{"compound": "ReSTe", "space_group": "P63mc", "system": "sheet, 1 layer", "method": "PBE+rVV10L", "remark": "doubtful", "work function Φ [eV]": 3.88}
{"compound": "WC-type tantalum mononitride", "system": "(11-20) face, 7.3 Å slab", "measured": "TaN (phase not stated): work function 4.3 eV (film, approximate, gate metal)", "method": "DFT-PBE", "work function Φ [eV]": 4.51}
{"compound": "MoW2Si6", "space_group": "#69", "system": "(001) face, 13.6 Å slab", "method": "DFT (LDA)", "work function Φ [eV]": 4.76}
{"compound": "CuPt2Co", "space_group": "#47", "system": "(110) face, 4.3 Å slab", "method": "DFT-PBEsol", "work function Φ [eV]": 5.38}
{"compound": "SnTaTe4", "space_group": "#10", "system": "two-dimensional structure, 1L nanosheet", "method": "DFT-r2SCAN", "work function Φ [eV]": 5.18}
{"compound": "Fe", "system": "(001) film, about 8 Å thick", "method": "DFT-PBEsol", "remark": "doubtful: the cells may be in different spin or electronic states, so their differences needn't come from the stated change", "work function Φ [eV]": 5.03}
{"compound": "CsCl-type MnV", "system": "(110) face, 8.1 Å slab", "method": "DFT (LDA)", "remark": "doubtful", "work function Φ [eV]": 5.08}
{"compound": "SbGaSe2Te", "space_group": "#160", "system": "two-dimensional structure, 2-layer slab", "method": "PBEsol+D3(BJ)", "remark": "doubtful", "work function Φ [eV]": 4.24}
{"compound": "PdAu", "space_group": "R-3m", "system": "(10-10) surface, 6.5 Å film", "method": "revPBE", "work function Φ [eV]": 5.01}
{"compound": "cadmium metal", "system": "(111)-cut slab, roughly 13 Å in thickness, outermost Cd sites occupied by Ge", "method": "rSCAN", "work function Φ [eV]": 4.41}
{"compound": "hafnium digermanide", "system": "(001)-cut slab, roughly 9 Å in thickness, outermost Hf sites occupied by Lu", "method": "DFT (LDA)", "work function Φ [eV]": 4.08}
{"compound": "nickel monoaluminide", "system": "(110)-cut slab, ~14 Å thick", "method": "vdW-DF-C09", "work function Φ [eV]": 4.68}